Simulation summary

Formula, System, Method, Remark, "Co 2p3/2 BE (vs. E_F, one-point calibration to experiment) [eV]"
clean CoSi2(111) with the surface stacking sequence Si/Co/Si, "surface Co atom (bonded to 7 Si, and to Br of the adsorbate; 0.5 Å below the adsorbate-free surface's top heavy atom; one of 2 alike) beside reacted Br2 (split into 2 × Br (on Co and Si)), adsorbate coverage of 0.91 per nm²", r2SCAN ΔSCF on r2SCAN+rVV10 geometries, "its lab check passed, but had no case like this; its calibration, in a metal, may not carry over; other products may be lower", 778.23